{"formula": "OH-terminated amorphous Al₂O₃ (7.2 OH nm⁻²)", "case": "GaCl3 adsorbed on a full inhibitor layer of (dimethylamino)trimethylsilane (bound by SiMe3(NMe2) + H* → SiC3H9* + C2H7N; 2.7 per nm²), less one molecule per cell,, 1.11 nm² surface unit cell", "xc": "r2SCAN+rVV10", "remark": "not checked against measurements; one patch of a glass that a learned potential made; the slab has a lower form", "adsorption energy of the intact molecule, negative when bound [eV]": -2.19}
{"formula": "β-gallium oxide", "sg": "C2/m, no. 12", "case": "substitutional arsenic on the oxygen site, O site with 3 Ga ligands, mean bond length 1.91 Å, net spin moment 1 μB when the charge is 0 and 0 μB when it is -1", "xc": "DD-r2SCAN", "remark": "one charge is never the lowest (negative U)", "(1−/0) level relative to the valence band maximum [eV]": 3.68, "(1−/0) level's depth below the conduction band minimum [eV]": 1.86}